DFT results

| Crystal | Case | Method | Remark | Result |
|---|---|---|---|---|
| adsorption structure of ClF3 on unterminated cubic TaN(100), distorted | coverage 0.65 per nm², reacted: split into Cl (on Ta) and 3 × F (on Ta), 3 Cl-F bonds opened | vdW-DF2 | the thin slab distorts; the surface is metastable, as it has a lower form | min. d(F–Ta), adsorbate F to surface Ta 1.93 angstrom |
| InN(0001) surface with spectator H adatoms away from the reaction site | reaction NH2* + H* → NH* + H2(g) (elimination from an adsorbed fragment; the group's H leaves with the other site's H) at two neighbouring top atoms (In-NH2 and In-H), H on three top atoms in four, 1.30 nm² cell | r²SCAN+rVV10 | the surface rearranged as it relaxed | net charge of the reacting In atom from Bader analysis of the transition state 1.57 e; net charge of the reacting N atom from Bader analysis of the transition state -1.33 e |